r2SCAN run on Ce-doped Zn2SnO4 (P4122) with 3.12% of the Zn sites substituted (7.7×10²⁰ cm⁻³), periodic array of neutral dopants, site beside 4 O, at the undoped r2SCAN lattice, no spin-orbit coupling (remark: the same calculation in HSE06 missed its lab check; the relaxation didn't fully converge) finished: electron optical mass = 0.407 mₑ, unscreened free-carrier plasma energy = 1.62 eV
HSE06 on r2SCAN geometries run on R3m-phase InGaZnO4 doped on the O site at I/(I + O) = 2.78 at.% (1.4×10²¹ I atoms/cm³), crystal with Ga and Zn in separate layers, periodic array of neutral dopants, site beside 1 Ga and 3 Zn, at the undoped r2SCAN lattice, no spin-orbit coupling (remark: this method missed its lab check) finished: electron optical mass = 0.442 mₑ, unscreened free-carrier plasma energy = 2.06 eV
r2SCAN run on O_N-doped cubic BN (F-43m) at 6.25% N-site occupancy (5.3×10^21 cm^-3), periodic array of neutral dopants, at the undoped r2SCAN lattice, no spin-orbit coupling (remark: the same calculation in HSE06 missed its lab check; the mass is rough, as the band is strongly mixed) finished: electron optical mass = 0.485 mₑ, unscreened free-carrier plasma energy = 3.89 eV
HSE06 on r2SCAN geometries run on InGaZnO4 (R3m) with B on 25% of the Zn sites (3.1×10²¹ cm⁻³), crystal with Ga and Zn in separate layers, periodic array of neutral dopants, at the undoped r2SCAN lattice, site symmetry m, no spin-orbit coupling (remark: this method missed its lab check; the host is distorted throughout the cell; another form is close in energy, and other methods may prefer it) finished: electron optical mass = 0.638 mₑ, unscreened free-carrier plasma energy = 2.58 eV
LAK on r2SCAN+rVV10 geometries run on P3̅m1 HfS2 with Cl at 6.2×10²⁰ cm⁻³ on 2.08% of S sites, bulk layered crystal, periodic array of neutral dopants, at the undoped r2SCAN+rVV10 lattice, no spin-orbit coupling (remark: the same calculation in HSE06 missed its lab check) finished: electron optical mass = 0.762 mₑ, unscreened free-carrier plasma energy = 1.06 eV
r2SCAN run on S_N-doped cubic BN (F-43m) at 6.25% N-site occupancy (5.3×10^21 cm^-3), periodic array of neutral dopants, at the undoped r2SCAN lattice, no spin-orbit coupling (remark: the same calculation in HSE06 missed its lab check) finished: electron optical mass = 0.512 mₑ, unscreened free-carrier plasma energy = 3.78 eV
LAK on r2SCAN geometries run on substitutionally S-doped InAlP2 (P-4m2, 6.25% of P sites, 1.4×10²¹ cm⁻³), ordered alloy, periodic array of neutral dopants, at the undoped r2SCAN lattice, no spin-orbit coupling (remark: the same calculation in HSE06 missed its lab check; the sampled k-points may miss some valleys) finished: electron optical mass = 0.487 mₑ, unscreened free-carrier plasma energy = 1.96 eV
TASK on r2SCAN geometries run on MgZnO2 (Pmc21) with Si replacing 12.5% of the Mg atoms, i.e. 2.6×10²¹ Si atoms per cm³, ordered alloy, periodic array of neutral dopants, at the undoped r2SCAN lattice, no spin-orbit coupling (remark: the same calculation in HSE06 missed its lab check) finished: electron optical mass = 0.864 mₑ, unscreened free-carrier plasma energy = 2.91 eV